When AlGa2InO6 (C2/c) is calculated with r2SCAN, the electronic permittivity is 3.66, the lowest optical vibration at Γ is 82 cm⁻¹ and the highest vibration at Γ, with the longitudinal shift is 812 cm⁻¹.

When WPb2O5 (C2/m) is calculated with r2SCAN+U, the electronic permittivity is 4.20, the lowest optical vibration at Γ is 31 cm⁻¹ and the highest vibration at Γ, with the longitudinal shift is 946 cm⁻¹.

We ran r2SCAN on SnHfO4 (Cmmm) and found that its electronic permittivity is 4.18, its lowest optical vibration at Γ is 121 cm⁻¹ and its highest vibration at Γ, with the longitudinal shift is 778 cm⁻¹.

We ran r2SCAN on inverse spinel In2MgO4 (Imma) and found that its electronic permittivity is 3.99, its lowest optical vibration at Γ is 111 cm⁻¹ and its highest vibration at Γ, with the longitudinal shift is 666 cm⁻¹.

When AlMg2CuSe4 (Pmn21) is calculated with r2SCAN, the electronic permittivity is 5.36, the lowest optical vibration at Γ is 50 cm⁻¹ and the highest vibration at Γ, with the longitudinal shift is 378 cm⁻¹.

As measured, InP (F-43m) has an electronic permittivity of 9.52 (single crystal, optical value extrapolated to zero energy). We ran HSE06+D3 on wurtzite InP and found that its electronic permittivity is 8.63, its lowest optical vibration at Γ is 52 cm⁻¹ and its highest vibration at Γ, with the longitudinal shift is 359 cm⁻¹.

When Bi3YO6 (R-3) is calculated with r2SCAN, the electronic permittivity is 5.10, the lowest optical vibration at Γ is 44 cm⁻¹ and the highest vibration at Γ, with the longitudinal shift is 630 cm⁻¹.

We ran HSE06, on the structure from r2SCAN on NbGdO4 (C2/c) and found that its electronic permittivity is 4.31.

When WTiZnBa3O9 (P3m1) is calculated with HSE06, the electronic permittivity is 4.42, the lowest optical vibration at Γ is 91 cm⁻¹ and the highest vibration at Γ, with the longitudinal shift is 826 cm⁻¹.

When BaGeTeO6 (P312) is calculated with r2SCAN, the electronic permittivity is 3.24, the lowest optical vibration at Γ is 93 cm⁻¹ and the highest vibration at Γ, with the longitudinal shift is 734 cm⁻¹.

We ran r2SCAN on TiW2O8 (C2/m) (remark: relaxed again to a c axis 6% longer than its try's) and found that its electronic permittivity is 4.60 and its lowest optical vibration at Γ is 33 cm⁻¹.

We ran r2SCAN on eulytite (Bi4Si3O12) and found that its electronic permittivity is 3.93, its lowest optical vibration at Γ is 54 cm⁻¹ and its highest vibration at Γ, with the longitudinal shift is 994 cm⁻¹.

We ran r2SCAN on BaCa(O2)2 (P4/mmm) and found that its electronic permittivity is 3.31, its lowest optical vibration at Γ is -251 cm⁻¹ and its highest vibration at Γ, with the longitudinal shift is 943 cm⁻¹.

Measurements on ZrPbO3 (Pbam) find an electronic permittivity of 4.8. When antiferroelectric ZrPbO3 is calculated with HSE06, the electronic permittivity is 5.25, the lowest optical vibration at Γ is 26 cm⁻¹ and the highest vibration at Γ, with the longitudinal shift is 789 cm⁻¹.

When FeMnSiO4 (Pnma) is calculated with HSE06, on the structure from r2SCAN+U, the electronic permittivity is 3.30.

We ran HSE06 on Hf3GeO8 (I-42m) and found that its electronic permittivity is 4.27, its lowest optical vibration at Γ is 85 cm⁻¹ and its highest vibration at Γ, with the longitudinal shift is 804 cm⁻¹.